Computed values

Within r2SCAN meta-GGA, the Zn_Au defect (11-fold site) in Au2 Cu1 Sn1 [R3m, rhombohedral] (12.5% Zn-doped) is found to have a density of states N(E) averaged over approximately EF ± 0.4 eV of 0.329 states/eV per atom.
Within HSE06 hybrid DFT, the (110) surface of Sc2RuCo [Fm-3m] (11.0 Å film) (remark: doubtful: it includes the strain energy of another functional's geometry) is found to have a surface energy γ of 2.19 J m⁻².
The (10-10) surface of Ba5Ca [P-62m] (6.4 Å film) was studied in HSE06 hybrid DFT (remark: doubtful: it includes the strain energy of another functional's geometry), where its surface energy γ equals 0.31 J m⁻².
Within EV93, the (11-20) facet of Bi1 N2 Sc4 Sn1 [P-6m2, hexagonal] (8.3 Å thick layer) is found to have a work function φ of 3.11 eV.
ordered YAgSe0.25S0.75Te [Pm, monoclinic] was studied in DFT (PBEsol), where its mean atomic volume equals 25.0 Å3/atom.
Within HSE06 hybrid DFT, the Au_Sc defect in wolframite-type ScTaO4 [P2/c, monoclinic] (1 out of 4) is found to have a calculated maximum gap around the Fermi energy of 1.962 eV, a calculated energy of the lowest unoccupied state relative to the highest occupied state of 1.679 eV, a total spin magnetic moment of the cell of 2 μ_B and a highest spin magnetic moment among all atomic sites of 1.001 μ_B.
Within TASK, a nanosheet of Cl1 O2 U1 is found to have an IP of 5.90 eV.
Within HSE06 hybrid DFT, the Nb_Ti× defect in Ge3 Nb2 Ti3 [P63/mcm, hexagonal] (pure-element reservoirs, 32-atom supercell) (remark: doubtful: it includes the strain energy of another functional's geometry) is found to have a formation energy E_f of 0.43 eV.
Within r²SCAN+SOC, the Zr_Zn× defect in Mn1 Zn1 Zr2 [P4/mmm, tetragonal] (calculated in a cell of 32 atoms) is found to have a density of states N(E) averaged over approximately EF ± 0.4 eV of 0.863 states/eV per atom.
Within vdW-DF-C09, Ge substituting for Ga (9-fold site) in Sr2Ga2Al [C2/m] (1 in 12) is found to have a density of states N(E) averaged over approximately EF ± 0.4 eV of 0.480 states/eV per atom.
Within r2SCAN meta-GGA, Zr3Ag5 [P4/mmm] is found to have a lattice parameter a of 3.361 Å, a unit-cell edge length c of 13.79 Å, a ρ of 8.664 g/cm3, an avg. NN distance rNN of 2.905 Å and a minimum distance between any two atoms of 2.834 Å.
A nanosheet of Al1 Cl1 O1 [Pca21, orthorhombic] (1L) was studied in DFT-LDA, where its conduction-band effective mass equals 0.52 m₀.
Ge2 Te3 [R-3m, rhombohedral] was studied in rev-vdW-DF2, where its mean atomic volume equals 27.3 Å3/atom.
Within SevenNet-l3i5 (machine-learned potential), Na1 O6 Pb2 Ru1 [P21/c, monoclinic] is found to have a formation energy of -1.08 eV/atom.
The (110) surface of LaPdIn4 [Cmcm] (13.2 Å film) was studied in r²SCAN+rVV10, where its density of states N(E) averaged over approximately EF ± 0.2 eV equals 0.403 states/eV per atom.
Al3 Fe1 La3 Si2 [P-62m, hexagonal] was studied in DFT (PBEsol), where its formation energy equals -0.55 eV/atom.
Co1 In5 [I4/mcm, tetragonal] was studied in SevenNet-0 (machine-learned potential), where its shear modulus (VRH average) equals 11.90 GPa, its VRH Young's modulus equals 33.61 GPa, its C11 equals 86.39 GPa, its C12 equals 51.60 GPa, its C13 equals 53.14 GPa and its C33 equals 86.59 GPa.
Within HSE06 hybrid DFT, the (11-20) facet of Cu1 La1 S2 [P3m1, trigonal] (8.1 Å thick layer) is found to have a CBM depth below vacuum of 2.04 eV.
Al6 As4 Ga1 P3 [P-1, triclinic] was studied in HSE06 hybrid DFT, where its density of states N(E) averaged over approximately EF ± 0.4 eV equals 0.297 states/eV per atom.
Cu1 Ge2 O7 Sr2 [P-421m, tetragonal] was studied in r2SCAN meta-GGA, where its highest spin magnetic moment among all atomic sites equals 0.703 μ_B.
Within r2SCAN meta-GGA, the (010) facet of ordered Hg0.5Zn0.5S [Pmc21, orthorhombic] (20.7 Å thick layer) is found to have a surface energy γ of 0.26 J m⁻².
The Ga_Pb defect in Hg1 Pb2 Sr4 [R-3m, rhombohedral] (1 out of 8) was studied in DFT (PBEsol) (remark: doubtful), where its substitution energy E_sub equals 1.10 eV.
Mg2RuGa [P63/mmc] was studied in DFT (PBEsol), where its density of states N(E) averaged over approximately EF ± 0.4 eV equals 0.529 states/eV per atom.
Within r2SCAN meta-GGA, the (110) facet of Mo2 Nb1 V1 [Fm-3m, cubic] (8.8 Å thick layer) is found to have an avg. NN distance rNN of 2.626 Å, a slab thickness d between the centres of the outermost atoms of 6.674 Å and a minimum distance between any two atoms of 2.561 Å.
MnCoGa2 [I4/mmm] was studied in DFT (PBEsol), where its lattice parameter a equals 3.856 Å and its unit-cell edge length c equals 6.579 Å.
Within MEAM (force field), the (100) facet of Pd3 Ti2 [Cmcm, orthorhombic] (21.1 Å thick layer) (remark: doubtful) is found to have a surface energy γ of 2.04 J m⁻².
Zr5TaIr2 [P-4m2] was studied in BEEF-vdW, where its mean atomic volume equals 19.5 Å3/atom.
The V_Ti× defect in Ba2 La1 O7 Ti2 [I4/mmm, tetragonal] (calculated in a cell of 24 atoms) was studied in DFT (PBEsol), where its density of states N(E) averaged over approximately EF ± 0.4 eV equals 0.510 states/eV per atom.
Within r2SCAN meta-GGA, the (100) surface of Sr2ZnSb2 [Cmc21] (4.6 Å film) is found to have an IP of 2.97 eV.
The (010) facet of Al2 As3 B3 Sb2 [Imm2, orthorhombic] (3.7 Å thick layer) was studied in HLE17 (remark: doubtful: the cells may differ in a second way, such as a distortion that only some of them made, so their differences needn't come from the stated change), where its work function φ equals 5.80 eV.
Within r2SCAN meta-GGA, the (100) facet of As1 Ga1 In2 Sb2 [I-4m2, tetragonal] (8.8 Å thick layer) is found to have a CBM depth below vacuum of 3.94 eV.
Within r²SCAN+SOC, the Zr_Hf× defect (site 1 of 3) in C1 Hf1 N1 Zr1 [P3m1, trigonal] (calculated in a cell of 36 atoms) is found to have a density of states N(E) averaged over approximately EF ± 0.4 eV of 0.219 states/eV per atom.